Calculated properties

formula, symmetry, case, theory, result
Er6BeS5(131) surface, C2/m, -, DFT-r2SCAN, vacuum work function 2.80 eV
AgGa(SeO4)2(20-1) surface, C2/m, -, DFT-r2SCAN, γ_surf 0.47 J m-2
pyrochlore Mn2Sc2O7, -, -, DFT-r2SCAN, average volume per atom 10.0 A^3/atom
Cu2Mg(PO4)2, P21/c, temperature: 300, Boltzmann equation in r2SCAN+U, average phonon linewidth-to-frequency ratio at 300 K from the Boltzmann transport equation with r2SCAN+U 3.60 %; off-diagonal share of the phonon thermal conductivity at 300 K in an r2SCAN+U BTE calculation 18.00 %